DFT results

crystal	case	theory	remark	defect level (+1/0) above E_V of a-La2O3 [eV]
O interstitial near the amorphous La2O3/amorphous SiO2 interface	depth of 1.8 Å in amorphous La2O3 from interface 1, 4 La neighbor(s) in charge state +2, 4 La neighbor(s) in charge state -2	r²SCAN	one site in one model; a metastable level in HSE06; the defect moves or rebonds away from this site; not converged with the cell's size; the same calculation in HSE06 missed its lab check	0.22
oxygen vacancy (V_O) close to the interface between amorphous La2O3 and amorphous HfO2	a-La2O3 side, 0.4 Å from interface 2, local coordination 1 Hf + 3 La	r²SCAN	one site in one model; the glass itself may hold the carrier; the same calculation in HSE06 missed its lab check	3.14